Simulation summary

Task: estimate the r2SCAN + spin-orbit coupling result for CsK2InCl4 (space group P2/m).
Answer: valence-band spin splitting 0.00 meV, valence-band spin-splitting strength α_v 0.00 eV Å, spin splitting of the conduction band 0.00 meV and conduction-band spin-splitting coefficient α 0.00 eV Å

Task: estimate the r2SCAN + spin-orbit coupling result for C12H14CdN4O7S (space group Cc).
Answer: valence-band spin splitting 0.00 meV and spin splitting of the conduction band 0.00 meV